Simulation summary

- baddeleyite-type TiO2 (P21/c): PBE hole eff. mass (directional harmonic avg.) 1.034 m_e [measured: TiO2 (anatase, I41/amd): hole mass 0.8 m_e]
- Na6MnCl8 (Fm-3m), +3% uniaxial strain along [110], other dimensions held: PBEsol (remark: doubtful) hole eff. mass (directional harmonic avg.) 3.479 m_e
- trigonal ScGe2SbTe5 (P3m1), +1.5% biaxial strain in the (0001) plane: LDA hole eff. mass (directional harmonic avg.) 0.138 m_e
- hafnon (HfSiO4), +3.6% uniaxial strain along [100], other dimensions held: PBE hole eff. mass (directional harmonic avg.) 2.364 m_e, E_strain 15.57 meV per atom, uniaxial stress σ (positive in tension) 11.68 GPa